DFT results

According to HSE06 ΔSCF on r2SCAN+rVV10 geometries, a surface Zn atom (bonded to 3 O; 1.4 Å below the adsorbate-free surface's top heavy atom) beside intact adsorbed SiH4 on hydroxylated wurtzite ZnO(0001) with a bridging OH density of 5.6 × 10¹⁴ cm⁻² (surface concentration Γ = 0.92 nm⁻²) (remark: its lab check passed, but had no case like this; the slab has an unscreened polarization field; the slab's own field lowers the top's lines by roughly 0.2 eV against the substrate's; its calibration, in a metal, may not carry over; at best metastable, as a reacted form is lower; a bond of the surface opens) has a Zn 2p3/2 core-level binding energy (CLBE, from the surface's pre-adsorption vacuum level, aligned to one measured peak) of 1024.61 eV.